First-principles data

Formula; Case; Functional; Remark; C-H distance at the transition state (a bond that the reaction breaks) [Å]; Lower bound on the transition state's imaginary frequency [cm-1]; Zero-point correction to the transition-state energy (relative to the separated reactants) [eV]
bare tungsten(110); "reaction SiMe3(NHSiMe3) → C6H18NSi2* + H* (by C-H scission; SiMe3(NHSiMe3) = hexamethyldisilazane), supercell area of 1.13 nm²"; r2SCAN+rVV10; -; 1.32; 583; -0.15
bare Mo(110); reaction Mo(C6H6)2 → C12H11Mo* + H* (by C-H scission), 1.12 nm² cell; r2SCAN+rVV10; crowded by its periodic images; 1.40; 612; -0.35